DFT results

crystal & case & method & remark & result \\
\hline
fcc Cu Σ13 (320)[001] symmetric tilt grain boundary containing Hf & solute on the most highly compressed Cu site, 0.69 nm² of boundary per solute atom & r2SCAN meta-GGA & this method missed its lab check & E$_{seg}$ relative to a substitutional site in bulk Cu (negative if bound) 0.16 eV \\
AlInSe$_3$ monolayer, α-In$_2$Se$_3$ structure, selenium-aluminum-selenium-indium-selenium from the bottom & switched polar state on its own relaxed lattice, vs. the polar state with its 4-fold metal below & r²SCAN+rVV10 & not checked against measurements & energy relative to the polar phase 171.83 meV per 5-atom cell \\
the reaction RuCp2* → Ru(cyclo[CCHCHCHCH])(Cp)* + H* on Al-terminated RuAl(100) precovered with 16.1 H per nm² & 1.61 nm² cell & rev-vdW-DF2 & this method missed its lab check on clean surfaces' barriers; the barrier may be too high, as the path starts above the reactants' lowest state; the barrier may be too low, as DFT didn't follow the whole path & activation energy (E$_a$) relative to the adsorbed reactant state 0.85 eV \\
t-ZrO$_2$ (110) slab in vacuum (P42/nmc, 2 cation layers) & hkl for a 3.6 × 3.6 × 5.2 Å cell, adsorbate-free, in-plane cell optimized, areas quoted as cleaved & r²SCAN+rVV10 & not checked against measurements; the film left that phase as it relaxed, and what it became depends on the search & mean d(M–O_2c) at the surface 1.96 Å; average q$_{Bader}$ of surface O bound to 2 cations -1.22 e; mean d(M–O_4c) at the surface 2.23 Å; average q$_{Bader}$ of surface O bound to 4 cations -1.38 e \\